DFT results

Al₂Pd₈Sb (#12) was studied in r²SCAN, where its mean interband ε2 from 800 to 2500 nm equals 34.
YGaAl (Pnma) was studied in r²SCAN, where its mean interband ε2 from 800 to 2500 nm equals 31.
Within r²SCAN, Zn₂Cu₃Pd₃ (#47) is found to have a mean interband ε2 from 800 to 2500 nm of 27.
Within r²SCAN+rVV10, SnNi₂Te₂ (#194) is found to have a mean interband ε2 from 800 to 2500 nm of 36.
Within r²SCAN+rVV10, Nd3TiSb5 (P63/mcm) is found to have a mean interband ε2 from 800 to 2500 nm of 24.
V₂TiB₆ (#191) was studied in r²SCAN, where its mean interband ε2 from 800 to 2500 nm equals 33.
AgCuSc₂ (#123) was studied in r²SCAN, where its mean interband ε2 from 800 to 2500 nm equals 24.
Ca2InN (Cmcm) was studied in r²SCAN, where its mean interband ε2 from 800 to 2500 nm equals 19.
Ru₄NiP₃ (#186) was studied in r²SCAN, where its mean interband ε2 from 800 to 2500 nm equals 32.
Ir₃WTi₄ (#139) was studied in r²SCAN, where its mean interband ε2 from 800 to 2500 nm equals 26.
Sc₅SbSe₄ (#71) was studied in r²SCAN, where its mean interband ε2 from 800 to 2500 nm equals 6.4.
NiNb₄C₂ (#63) was studied in r²SCAN, where its mean interband ε2 from 800 to 2500 nm equals 44.
In₈CuMg₂ (#123) was studied in r²SCAN, where its mean interband ε2 from 800 to 2500 nm equals 71.
Zn₄Pd₁₅Nb (#123) was studied in r²SCAN, where its mean interband ε2 from 800 to 2500 nm equals 58.
PtMnTi₂Sb₂ (#160) was studied in r²SCAN, where its mean interband ε2 from 800 to 2500 nm equals 9.0.
CuPt₂Ir (#65) was studied in r²SCAN, where its mean interband ε2 from 800 to 2500 nm equals 58.